| crystal | space group | system | method | result |
|---|---|---|---|---|
| Ti3Se2O4 | C2 | +3% (001) biaxial strain, out-of-plane dimension fixed | DFT-PBE | E_strained − E_unstrained 10.46 meV atom⁻¹; average in-plane stress (tensile positive) 2.319 GPa |
| ScAl5N6 | R3 | biaxially strained by +1% in the (11-20) plane | PET-OMAD-S (machine-learned potential) | E_strained − E_unstrained 1.967 meV atom⁻¹; average in-plane stress (tensile positive) 2.948 GPa |
| MnFe2Ni9 | Cmmm | -1.5% biaxial strain in the (001) plane, other dimensions held | PET-OMat-S (machine-learned potential) | E_strained − E_unstrained 5.921 meV atom⁻¹; average in-plane stress (tensile positive) -5.684 GPa |
| wurtzite GaSb | P63mc | -1.5% uniaxial strain along [11-20], other dimensions held | PW91 | E_strained − E_unstrained 1.858 meV atom⁻¹; uniaxial normal stress (compression negative) -1.381 GPa |